DFT results

- RbClO2 [Cmcm, #63]: r2SCAN meta-GGA bulk over shear modulus 2.39, longitudinal sound speed 3.17 km/s, transverse sound speed 1.64 km/s, mean sound speed 1.84 km/s, Debye temperature 201 K, minimum lattice thermal conductivity 0.49 W/(m K)
- C3H11NO7P2Zn [P-1, #2]: r²SCAN+rVV10 bulk over shear modulus 2.23, longitudinal sound speed 4.69 km/s, transverse sound speed 2.48 km/s, mean sound speed 2.78 km/s, Debye temperature 399 K, minimum lattice thermal conductivity 1.3 W/(m K)